Calculations on La3TiBi2Sb3 [P63/mcm] with a learned potential, quasi-harmonic to first order, on a structure that the potential relaxed and DFT didn't yield an αL (directional avg., 300 K, ML potential) of 13.2 10⁻⁶/K, a mean linear thermal expansion coefficient from 300 to 1000 K predicted by a machine-learning potential of 13.4 10⁻⁶/K, a MLIP-predicted mode-averaged Gruneisen parameter at T = 300 K of 1.75, a constant-volume temperature derivative of pressure at 300 K from a machine-learned force field of 2.53 MPa/K, a linear thermal expansion coefficient along the a axis at 300 K from a machine-learning potential of 13.3 10⁻⁶/K and a b-axis CTE at 300 K (ML potential) of 13.3 10⁻⁶/K.